| compound | space group | method | result |
|---|---|---|---|
| Al$_3$Ir | P4$_2$/mnm, no. 136 | DFT-r2SCAN | volume 17.1 Å³ per atom |
| CoFeV$_6$ | I4/mmm, no. 139 | DFT-r2SCAN | nearest neighbours (V–Co) 2.53 Å; nearest neighbours (V–Fe) 2.53 Å; nearest neighbours (V–V) 2.54 Å |
| Li6CoOF6 | C2/m | r2SCAN+U | field gradient Vzz (Co) -8.42 ×10²¹ V/m²; field gradient's asymmetry (Co) 0.74; quadrupole coupling size (Co) 85.5 MHz; highest NQR line (Co) 17.3 MHz; field gradient Vzz (O) -5.98 ×10²¹ V/m²; field gradient's asymmetry (O) 0.02 |
| AuCoNb | I4mm, no. 107 | DFT-r2SCAN | formation energy -0.06 eV per atom |
| Zr5TiGa3 | P63/mcm | DFT-r2SCAN | formation energy -0.48 eV per atom |
| Co$_2$YSiC | Cmcm, no. 63 | DFT-r2SCAN | elastic constant (C11) 298 GPa; elastic constant (C12) 112 GPa; elastic constant (C13) 120 GPa; elastic constant (C22) 367 GPa; elastic constant (C23) 75.9 GPa; elastic constant (C33) 338 GPa |
| C$_{12}$H$_{15}$ClO$_3$ | P-1, no. 2 | r2SCAN+rVV10 | mean Bader basin volume (C) 9.0 Å³; mean Bader basin volume (H) 5.9 Å³; mean Bader basin volume (O) 15.2 Å³; mean Bader basin volume (Cl) 29.5 Å³ |
| MgZn2Te3 | Cc | DFT-HSE06 | calculated least direct gap 2.59 eV; calculated band gap with spin-orbit coupling 2.29 eV; calculated least direct gap with spin-orbit coupling 2.29 eV |
| Pu$_2$ThC$_2$ | R-3m, no. 166 | DFT-r2SCAN | resistivity times mean free path along worst axis 461 ×10⁻¹⁶ Ω m² |
| Hf$_2$Ba$_3$Se$_7$ | I4/mmm, no. 139 | r2SCAN+rVV10 | bulk over shear modulus 2.01; longitudinal sound speed 3.97 km/s; transverse sound speed 2.17 km/s; mean sound speed 2.42 km/s; Debye temperature 233 K; minimum lattice thermal conductivity 0.48 W/(m K) |
| C$_2$H$_6$AlBr$_3$Te | Pbcm, no. 57 | r2SCAN+rVV10 | formation energy -0.48 eV per atom |
| TiP2H8Br6 | P-3m1 | DFT-r2SCAN | r2SCAN gap without the coupling 1.88 eV |